crystal & symmetry & functional & computed least direct gap [eV] \\
\hline
cubic ScLaF6 & No. 225 & HSE06 hybrid DFT & 9.30 \\